Simulation summary

At the PBEsol level, HfZr7C3N5 [Cm] shows an energy of formation of -1.63 eV per atom.
According to LDA, P substituting for Ge (site 6 of 7) in Ge7Sn [P3m1] (1 in 28) has a lattice constant a of 4.058 Å, a lattice constant c of 13.22 Å, a mean distance from the doped site to its 4 nearest neighbours of 2.433 Å and a change in volume per atom of -0.293 %.